Computed values

Crystal  Space group  System  Method  Result
Ti₅O₂(221̄) surface  No. 15  -  r²SCAN  surface energy 2.0 J/m2
schafarzikite-type CoAs₂O₄  -  -  r²SCAN+U  volume 14 Å³/atom
Ag2Au2In  C2/m  (100) surface  r²SCAN  work function 4.2 eV
ZnMg₂P₂  No. 156  -  r²SCAN+rVV10  volume 18 Å³/atom